Y2PdNiBi2 (R3m), neutral Bi vacancy (4-fold site), 24-atom cell / LAK / computed highest occupied to lowest unoccupied eigenvalue gap: 0.000 eV
W2HfSnS8 (C2/m, monoclinic) / PBEsol / density: 6.120 g/cm3 / mean NN distance: 2.430 Å / unit-cell edge length a: 11.93 Å / lattice parameter b: 6.583 Å / length of lattice vector c: 7.549 Å / lattice angle β of the conventional cell: 122.5 °
HfZr2SnSe8 (C2/m, monoclinic), sheet, 2-layer-thick film / r2SCAN+rVV10 / electron affinity χ: 5.66 eV
beta-ZrSi, (001) face, 17.0 Å slab / PBE / E_vac − EF: 3.54 eV
CdMgCl4 (C2/m, monoclinic), sheet, 5-layer-thick film / PBE+D3(BJ) / average electron effective mass: 0.41 m_e
NaNCO (R3m, rhombohedral), (11-20) face, 6.9 Å slab / PBE / ionization energy: 6.20 eV
TaNbRu2 (P2/m, monoclinic), (100) face, 13.5 Å slab / PET-OMat-S (machine-learned potential) / surface energy per unit area: 2.16 J m⁻²
GeSi5 (P3m1, trigonal), (11-20) face, film thickness: 7.8 Å, termination: H / PBE / centre-to-centre vertical distance between the film's highest and lowest atoms other than hydrogen: 5.908 Å / closest contact distance among atoms other than hydrogen: 2.354 Å
YScInN3 (Imm2, orthorhombic) / PBEsol / harmonic mean of the directional hole effective masses: 0.626 m_e
In2GaAl3N6 (Cm, monoclinic), neutral nitrogen-site vacancy (V_N) (site 3 of 6), supercell of 36 atoms / PBE / computed widest gap in the density of states around EF: 1.860 eV / computed highest occupied to lowest unoccupied eigenvalue gap: 0.000 eV
GaAlP2 (P3m1, trigonal), (11-20) face, 3.9 Å slab / PBEsol (remark: doubtful: it includes the strain energy of another functional's geometry) / surface energy per unit area: 0.76 J m⁻²
Hf3S5Se (R3), sheet, 1 layer / PBEsol (remark: doubtful: it includes the strain energy of another functional's geometry) / enthalpy of formation: -1.55 eV/atom
Ba2ZnCdO2Se2 (Pm, monoclinic) / r2SCAN / computed band gap: 0.85 eV
ZrAs2 (Pnma), (001) surface, 9.0 Å film / PBE / computed band gap: 0.00 eV
Sb4SSeTe4 (C2/m), sheet, 2 layers / PBE+D3(BJ) / mean NN distance: 2.947 Å / vertical distance between the top and bottom atoms: 16.80 Å / mean interlayer distance: 9.772 Å
WMoO6 (Pm, monoclinic) / rev-vdW-DF2 (remark: doubtful) / average electron effective mass: 0.74 m_e
Mo2SeTe3 (P3m1, trigonal) / r2SCAN+rVV10 / unit-cell edge length a: 3.481 Å / length of lattice vector c: 13.90 Å
Sn2PtS6 (P-3m1, trigonal), substitutional chlorine impurity at the sulfur site (Cl_S) (site 1 of 3), on 1 of 24 sublattice sites / PBE+D3(BJ) / substitutional energy: 0.77 eV
Ba2MnMoO6 (I4/mmm, tetragonal) / PBE / unit-cell edge length a: 5.831 Å / length of lattice vector c: 8.247 Å
TiMoN2 (P-6m2), (11-20) surface, 7.2 Å film / PBE / surface energy per unit area: 2.57 J m⁻²
Hf2CN (Pm, monoclinic), substitutional vanadium impurity at the hafnium site (site 1 of 6), 8.33% V doping / PBEsol / DOS within ~0.4 eV of EF: 0.270 states/eV per atom
Li3TlSe3 (Pm-3m, cubic) / PBEsol / computed band gap: 0.00 eV
SiGe (P1, triclinic) / r2SCAN / mean Si–neighbor distance (4 nearest neighbors): 2.414 Å
WNbO4 (P-6m2, hexagonal), substitutional antimony impurity at the niobium site (Sb_Nb), on 1 of 4 sublattice sites / PBE+D3(BJ) / DOS within ~0.4 eV of EF: 0.266 states/eV per atom
Cd2Zn2S3Se (P3m1, trigonal), substitutional gold impurity at the cadmium site (Au_Cd) (next to 1 S and 3 Se), on 1 of 8 sublattice sites / mBJ (remark: doubtful: the moment doesn't fit the electron count, so bands are partly filled on this k-mesh) / net spin magnetic moment per cell: 0.778 Bohr magnetons / largest local magnetic moment (spin contribution): 0.167 Bohr magnetons
TaW5N6 (P3m1, trigonal), substitutional oxygen impurity at the nitrogen site (O_N) (site 1 of 6), 5.56% O doping / r2SCAN / unit-cell edge length a: 2.931 Å / length of lattice vector c: 19.27 Å / doped-site bond distance d_avg, averaged over the 4 nearest neighbours: 2.173 Å / atomic volume change ΔΩ/Ω0: -0.110 %
HfO2 (Pbca), (001) surface, 5.0 Å film / HSE06@PBE / computed min. direct gap: 5.048 eV [measured: bulk HfO2 (phase not stated): smallest direct gap 5.9 eV]
ZrPtSi2 (Pmc2_1, orthorhombic) / PBE (remark: doubtful: it includes the strain energy of another functional's geometry) / enthalpy of formation: -0.58 eV/atom
CoSi2, (111) film, about 9 Å thick, with Fe for the outermost Si / PBE / magnetization M: 0.70 μ_B/atom
ReAg2Cl6 (R-3), sheet, 2 layers / r2SCAN / largest local magnetic moment (spin contribution): 2.457 Bohr magnetons
Cu3Au-type HfIr3, (111) face, 9.1 Å slab / PBEsol / DOS within ~0.2 eV of EF: 1.073 states/eV per atom
CdZn3S2Se2 (P3m1, trigonal), neutral cadmium-site vacancy (V_Cd), vs. pure elements, 32 atoms/cell / LDA (remark: doubtful: it includes the strain energy of another functional's geometry) / formation energy: 3.90 eV